Computed values

Compound & Symmetry & System & Method & Seebeck coefficient at 600 K (doping 1e+18 per cm³) [μV/K] & Seebeck coefficient at 600 K (doping 1e+19 per cm³) [μV/K] & Seebeck coefficient at 600 K (doping 1e+20 per cm³) [μV/K] & Seebeck coefficient at 600 K (doping 1e+21 per cm³) [μV/K] \\
\hline
ZrV2O7 & Pa-3 & electrons & HSE06+SOC & -663 & -465 & -271 & -105 \\